DFT results

Q: What does DFT-r2SCAN give for beta-CsSiH3?
A: The lowest optical phonon at the zone centre (negative if imaginary) is 39.76 cm⁻¹.

Task: estimate the DFT-HSE06 result for Ta2V4N3 in C2/m.
Answer: volume 11.2 Å³/atom

Q: What does TPSS give for CuC2N3 in Cmcm?
A: The mean electron effective mass is 0.44 m_e.

Q: What does PET-OMat-S (machine-learned potential) give for AgYTe2 in R3m?
A: The elastic constant C44 is 1.43 GPa, the Poisson's ratio (Hill average) is 0.335, the longitudinal speed of sound in a polycrystal is 1.891 km/s, the transverse speed of sound in a polycrystal is 0.941 km/s and the elastic Debye temperature is 93.03 K.

Q: What does DFT-r2SCAN give for CoCu5 in P4/mmm (+2.25% strain along the [001] axis, no transverse cell relaxation) (remark: without LO-TO splitting)?
A: The highest zone-center phonon frequency is 246 cm-1.

Task: estimate the optB86b-vdW result for Ca2Mg3Ga in R-3m.
Answer: volume 25.3 Å³/atom

Q: What does RS-DDH give for Cd2Zn2STe3 in Amm2?
A: The computed band gap is 1.22 eV.

Task: estimate the DFT-PBEsol result for manganese metastannate in R-3 (with the lattice vectors of MgSnO3) (remark: without LO-TO splitting).
Answer: highest zone-center phonon frequency 606 cm-1